indium gallium arsenide (In4GaAs5) in I-4, no. 82; DFT-HSE06; me*: 0.03 m_0